First-principles data

- monoclinic CuO4PV (space group P21/c, No. 14): DFT-r2SCAN maximum site-projected spin moment 2.630 μ_B
- tetragonal Al2LaO6Y (space group I-42m, No. 121): SevenNet-0 (machine-learned potential) atomic volume 10.8 Å³ per atom